First-principles data

r2SCAN gives CaAgIn6 (Cmmm) a ΔEf of -0.2 eV/atom.
r2SCAN predicts that YRh3P (I4mm) has a ΔEf of -1.0 eV/atom.